Simulation summary

Formula	System	Theory	Remark	Result
cubic diamond (C)	silicon substitutional adjacent to a beryllium substitutional, lowest-energy configuration for each charge state	r2SCAN	the pair may not be bound	(2-/-) double acceptor level above the valence band 3.93 eV; dε(-1/-2)/dP, referenced to the VBM 8 meV/GPa; ∂(E_CBM − ε(-1/-2))/∂P -3 meV/GPa
bare Mo(110)	band of the antisymmetric N-H stretch of NH2 bonded to two Mo (2 modes per cell) at the reacting site after the step N2H4 → NH2* + NH2* (N2H4 dissociates at its N-N bond), 1.1 nm² cell	PBEsol	such values missed their lab check in r2SCAN+rVV10; the product may have lower forms	harmonic vibrational frequency (intensity-weighted average) 3405 cm^-1